{"compound": "Y-Pd-Ga compound Y₂Pd₄Ga₅", "space_group": "Fmmm", "method": "r2SCAN", "EFG Vzz (Y) [×10²¹ V/m²]": 10.6, "Y-site field-gradient asymmetry parameter": 0.10, "EFG Vzz (Pd) [×10²¹ V/m²]": -3.02, "Pd-site field-gradient asymmetry parameter": 0.76, "absolute value of eQV_zz/h at the palladium nucleus [MHz]": 48.2, "highest ν_NQR(Pd) [MHz]": 13.3}
{"compound": "Mn₅Ge₃ (manganese germanide)", "space_group": "P6₃/mcm", "method": "r2SCAN", "EFG Vzz (Ge) [×10²¹ V/m²]": 8.40, "Ge-site field-gradient asymmetry parameter": 0.64, "absolute value of eQV_zz/h at the germanium nucleus [MHz]": 39.8, "highest ν_NQR(Ge) [MHz]": 6.41}
{"compound": "AgCu₂Se₂ (silver copper selenide)", "space_group": "P3̄m1", "method": "r2SCAN+rVV10", "EFG Vzz (Ag) [×10²¹ V/m²]": -2.10, "Ag-site field-gradient asymmetry parameter": 0.05, "EFG Vzz (Cu) [×10²¹ V/m²]": 1.96, "Cu-site field-gradient asymmetry parameter": 0.02, "absolute value of eQV_zz/h at the copper nucleus [MHz]": 10.4, "highest ν_NQR(Cu) [MHz]": 5.21}
{"compound": "FrCoVF₆ (francium cobalt vanadium fluoride)", "space_group": "C2/m", "method": "r2SCAN+U", "EFG Vzz (Fr) [×10²¹ V/m²]": -2.03, "Fr-site field-gradient asymmetry parameter": 0.51, "EFG Vzz (Co) [×10²¹ V/m²]": 8.97, "Co-site field-gradient asymmetry parameter": 0.55, "absolute value of eQV_zz/h at the cobalt nucleus [MHz]": 91.1, "highest ν_NQR(Co) [MHz]": 18.9}
{"compound": "V-Mo-Sn compound V₁₂MoSn₃", "space_group": "Pmmm", "method": "r2SCAN", "EFG Vzz (Mo) [×10²¹ V/m²]": -3.30, "Mo-site field-gradient asymmetry parameter": 0.62, "absolute value of eQV_zz/h at the molybdenum nucleus [MHz]": 1.75, "highest ν_NQR(Mo) [MHz]": 0.494}
{"compound": "Ca₅Ge₂P", "space_group": "Pbam", "method": "r2SCAN", "EFG Vzz (Ge) [×10²¹ V/m²]": 13.2, "Ge-site field-gradient asymmetry parameter": 0.18, "absolute value of eQV_zz/h at the germanium nucleus [MHz]": 62.7, "highest ν_NQR(Ge) [MHz]": 10.4, "EFG Vzz (P) [×10²¹ V/m²]": 4.08, "P-site field-gradient asymmetry parameter": 0.79}
{"compound": "Ba2RhO5", "space_group": "Pnma", "method": "r2SCAN", "EFG Vzz (Rh) [×10²¹ V/m²]": -9.40, "Rh-site field-gradient asymmetry parameter": 0.15}
{"compound": "NaSb(CO3)(SO4)", "space_group": "P21", "method": "r2SCAN", "EFG Vzz (Na) [×10²¹ V/m²]": 0.59, "Na-site field-gradient asymmetry parameter": 0.66, "absolute value of eQV_zz/h at the sodium nucleus [MHz]": 1.49, "highest ν_NQR(Na) [MHz]": 0.799, "EFG Vzz (Sb) [×10²¹ V/m²]": -40.8, "Sb-site field-gradient asymmetry parameter": 0.36}
{"compound": "Y2IrAgGa4", "space_group": "Amm2", "method": "r2SCAN", "EFG Vzz (Ag) [×10²¹ V/m²]": 5.34, "Ag-site field-gradient asymmetry parameter": 0.21}
{"compound": "Zr-Pt-Zn compound Zr₂Pt₃Zn", "space_group": "P4mm", "method": "r2SCAN", "EFG Vzz (Zn) [×10²¹ V/m²]": -1.71, "Zn-site field-gradient asymmetry parameter": 0.00, "absolute value of eQV_zz/h at the zinc nucleus [MHz]": 5.05, "highest ν_NQR(Zn) [MHz]": 1.51}
{"compound": "Hf₃NiAl₃Ge₂ (hafnium nickel aluminum germanide)", "space_group": "P6̄2m", "method": "r2SCAN", "EFG Vzz (Ge) [×10²¹ V/m²]": -5.08, "Ge-site field-gradient asymmetry parameter": 0.00, "absolute value of eQV_zz/h at the germanium nucleus [MHz]": 24.1, "highest ν_NQR(Ge) [MHz]": 4.01}
{"compound": "1T-TiS₂", "method": "r2SCAN+rVV10", "EFG Vzz (Ti) [×10²¹ V/m²]": -1.73, "Ti-site field-gradient asymmetry parameter": 0.00, "absolute value of eQV_zz/h at the titanium nucleus [MHz]": 10.4, "highest ν_NQR(Ti) [MHz]": 2.22, "EFG Vzz (S) [×10²¹ V/m²]": -1.17, "S-site field-gradient asymmetry parameter": 0.00}